Simulation summary

compound  case  method  remark  highest harmonic wavenumber of the defect's atoms, with the host held [cm-1]  Bader charge of that O [e]
O interstitial in amorphous InGaZnO4 (cooling rate 3 K/ps)  charge -2, as an oxide ion, with O bonded to Ga at 1.82 Å, Zn at 2.03 Å, In at 2.17 Å  DFT-r2SCAN  a learned potential made the glass  634  -1.30